quartz (silica) (space group #154), carbon-tin pair (C_Si–Sn_Si), net charge 0 e; r²SCAN (remark: such values missed their lab check); initial-state O 1s binding-energy shift from the perfect crystal (one atom 4.1 Å from the defect's centre): 0.12 eV; initial-state Si 2p binding-energy shift from the perfect crystal (one atom 4.6 Å from the defect's centre): -0.10 eV